First-principles data

Within DFT-r2SCAN, Na2HoWO4(PO4) in Ibca is found to have an energy separation between the two highest valence bands of 0.00 eV. Within DFT-r2SCAN, Y4Mg5Ag in C2/m is found to have a ρλ figure of merit along the worst transport axis of 26.4 ×10⁻¹⁶ Ω m².